1. SnGe₂SiO₈ in Pm: rigid-ion Morse (force field) (remark: doubtful: the cell and its end members may not have kept one structure) energy of mixing from Ge3SiO8 and Sn3SiO8 in the P2/m structure 22.97 meV/atom